First-principles data

Q: What does DFT-PBEsol give for ZrNbW4Cr2N4 in I4mm, No. 107?
A: The enthalpy of formation is -0.7 eV/atom.

Q: What does DFT-HSE06 give for Ca4AgCuN2 in Amm2 (remark: doubtful: it includes the strain energy of another functional's geometry)?
A: The enthalpy of formation is -0.5 eV/atom.

Task: estimate the DFT-r2SCAN result for Au4Cu2ZrPbTe8 in Amm2, No. 38.
Answer: enthalpy of formation -0.2 eV/atom

Task: estimate the DFT-PBEsol result for Cr3Pt5 in Cmmm (remark: doubtful).
Answer: enthalpy of formation -0.3 eV/atom

Q: What does DFT-PBEsol give for Ba2CdAsBi in Cmc2_1, No. 36?
A: The enthalpy of formation is -0.9 eV/atom.

Task: estimate the BLYP+D3 result for CdGa2GeN4 in I-42m, No. 121.
Answer: enthalpy of formation -0.4 eV/atom

Task: estimate the DFT-PBEsol result for Ni2CuAg5Al2 in Pm.
Answer: enthalpy of formation 0.1 eV/atom

Q: What does DFT-PBEsol give for Cs3Rb2CuBiSb in R3m, No. 160?
A: The enthalpy of formation is -0.3 eV/atom.

Q: What does WC give for AgCuSb in P4/nmm, No. 129 (remark: doubtful: it includes the strain energy of another functional's geometry)?
A: The enthalpy of formation is 0.0 eV/atom.

Q: What does DFT (LDA) give for Cs2Pt3S4 in Fmmm (remark: doubtful: it includes the strain energy of another functional's geometry)?
A: The enthalpy of formation is -0.9 eV/atom.

Q: What does DFT-HSE06 give for Sc2Se in Pnma (remark: doubtful: it includes the strain energy of another functional's geometry)?
A: The enthalpy of formation is -1.1 eV/atom.

Q: What does OFR2 give for ZrMo2N3 in P6_3/mcm, No. 193 (remark: doubtful: it includes the strain energy of another functional's geometry)?
A: The enthalpy of formation is -0.9 eV/atom.

Q: What does MACE-MPA-0 (machine-learned potential) give for Ti2TaNb3Mn6 in I4mm?
A: The enthalpy of formation is -0.2 eV/atom.

Task: estimate the SevenNet-0 (machine-learned potential) result for FeCoNi6 in Cmcm, No. 63.
Answer: enthalpy of formation 0.0 eV/atom

Task: estimate the PET-OMat-S (machine-learned potential) result for MnRh6Cd5 in Cmmm, No. 65.
Answer: enthalpy of formation 0.0 eV/atom

Task: estimate the BLYP result for In10Sn4Bi in I4/m (remark: doubtful: it relaxed to a cell whose proportions differ from the given one's by over 8%).
Answer: enthalpy of formation 0.0 eV/atom

Task: estimate the SOGGA result for BaSrLa8Mg2 in I4/mmm (remark: doubtful: it includes the strain energy of another functional's geometry).
Answer: enthalpy of formation 0.1 eV/atom

Task: estimate the DFT-PBEsol result for Mn5FePt2Ni8 in P-1.
Answer: enthalpy of formation 0.0 eV/atom

Task: estimate the MACE-MPA-0 (machine-learned potential) result for BaCa2MgSn2O8 in P-3.
Answer: enthalpy of formation -2.4 eV/atom

Task: estimate the DFT-HSE06 result for HfNb2VN4 in P3m1, No. 156 (remark: doubtful: it includes the strain energy of another functional's geometry).
Answer: enthalpy of formation -1.3 eV/atom

Task: estimate the DFT-HSE06 result for Mg3Zr4 in P63/m (remark: doubtful: it includes the strain energy of another functional's geometry).
Answer: enthalpy of formation 0.0 eV/atom

Q: What does DFT (LDA) give for Ti3MoWRh in I4/mmm, No. 139 (remark: doubtful: it includes the strain energy of another functional's geometry)?
A: The enthalpy of formation is -0.3 eV/atom.

Q: What does r²SCAN+rVV10 give for Ca2AlGeAs in P21/m?
A: The enthalpy of formation is -0.9 eV/atom.

Q: What does OFR2 give for Ge3Si4C3 in Cm, No. 8 (remark: doubtful: it includes the strain energy of another functional's geometry)?
A: The enthalpy of formation is 0.2 eV/atom.

Task: estimate the DFT-r2SCAN result for Hf6SnC in R-3, No. 148.
Answer: enthalpy of formation -0.4 eV/atom

Q: What does DFT-r2SCAN give for Cs2Mg2Zn6As3P3 in C2, No. 5?
A: The enthalpy of formation is -0.5 eV/atom.

Task: estimate the DFT-PBEsol result for BaPt2CuGa4 in R-3m, No. 166.
Answer: enthalpy of formation -0.5 eV/atom

Task: estimate the PET-OMat-S (machine-learned potential) result for Lu2PdCu in Pmc21.
Answer: enthalpy of formation -0.6 eV/atom

Q: What does HSE06+D3(BJ) give for Ni5SiSe2 in I4/mmm (remark: doubtful: it includes the strain energy of another functional's geometry)?
A: The enthalpy of formation is -0.4 eV/atom.

Task: estimate the DFT-r2SCAN result for NbAuAl in I4mm, No. 107.
Answer: enthalpy of formation -0.3 eV/atom

Q: What does DFT-r2SCAN give for In2AlGa5B2P10 in Cm, No. 8 (remark: doubtful: it includes the strain energy of another functional's geometry)?
A: The enthalpy of formation is -0.3 eV/atom.

Task: estimate the r²SCAN+SOC result for SrMgAu2Ga2 in P-3m1, No. 164 (remark: doubtful: it includes the strain energy of another functional's geometry).
Answer: enthalpy of formation -0.7 eV/atom